As on Si's site next to As on Si's site in α-quartz SiO2 in P3221 (charge +1, spin 1/2, about C1 symmetry, nucleus: O with 1 Si at 1.65 Å and 1 As at 1.78 Å, 1.78 Å from the atom with the most spin) was studied in r2SCAN on HSE06 geometries (remark: this charge is never the stable one; in a test radical the isotropic part was over 25% off the all-electron value), where its isotropic part of the ¹⁷O hyperfine tensor equals -74.6 MHz and its ¹⁷O anisotropic hfi parameter (A∥ − a)/2 equals -41.2 MHz.
Within DD-PBE0 on HSE06 geometries, a H interstitial in ferroelectric orthorhombic HfO<sub>2</sub> (charge 0, spin 1/2, about C1 symmetry, nucleus: O with 1 H at 1.05 Å and 3 Hf at 2.12 to 2.32 Å, 1.05 Å from the atom with the most spin) (remark: this charge is never the stable one; the electron may be partly the host's own) is found to have an isotropic part of the ¹⁷O hyperfine tensor of -112 MHz, a ¹⁷O anisotropic hfi parameter (A∥ − a)/2 of -17.1 MHz, an eQV_zz/h at the ¹⁷O nucleus of -5.30 MHz and a spin-up minus spin-down electron count in the atom's Voronoi cell of 0.106 electrons.
An O-site vacancy in alpha-Al<sub>2</sub>O<sub>3</sub> in R-3c, no. 167 (charge -1, spin 1/2, about C1 symmetry, nucleus: O with 4 Al at 1.82 to 1.97 Å, 1.89 Å from the atom with the most spin) was studied in PBEsol on HSE06 geometries (remark: this charge is never the stable one), where its isotropic part of the ¹⁷O hyperfine tensor equals -60.6 MHz, its ¹⁷O anisotropic hfi parameter (A∥ − a)/2 equals -4.85 MHz, its eQV_zz/h at the ¹⁷O nucleus equals 2.16 MHz and its spin-up minus spin-down electron count in the atom's Voronoi cell equals 0.044 electrons.